Simulation summary

tetragonal AlNaSe2 (I-42d), (110) slab, 11.7 Å thick film by HSE06 -> electron affinity χ 2.61 eV
orthorhombic Co2MnNi5 (Fmm2) by MACE-MPA-0 (machine-learned potential) -> bulk modulus K 186 GPa
trigonal Cd2MgS2Te (P3m1), (11-20) slab, 4.2 Å thick film by PBEsol -> surface energy per unit area 0.30 J/m^2
Ce2NiGa10 (I4/mmm), neutral Ga vacancy (site 1 of 4), 26-atom cell by PBEsol (remark: doubtful) -> spin polarization near the Fermi level 45.47 %, M_tot per cell 2.439 Bohr magnetons